DFT results

- amorphous InGaZnO4 of low density (5.53 g/cm³), O atom (bonded to 1 In and 2 Ga; 3.42 Å from the defect) at an O vacancy holding one H (charge -1; as H on metal; the missing O was bonded to 1 Ga and 2 Zn; nearest metals Ga at 1.8 Å, Zn at 2.1 Å, Zn at 2.6 Å, In at 2.9 Å and Ga at 3.1 Å): HSE06 on r2SCAN geometries (remark: such values missed their lab check; a learned potential made the glass; the structure isn't a minimum in HSE06; it may ionize in a larger cell; metals trap two of the electrons, and in HSE06 such forms are almost never as stable as charge +1; includes a lasting rearrangement of the glass) ¹⁷O C_Q 4.32 MHz